* Sc3BSn (R-3m): GGA-PBEsol calculated gap between filled and empty levels 0.000 eV
* CsH4MnO2F4 (C2/c), neutral fluorine vacancy (VF) (site 2 of 2), 24-site supercell: HSE calculated gap between filled and empty levels 1.996 eV, net spin moment of the cell 9 μB, largest spin moment on one atom 4.594 μB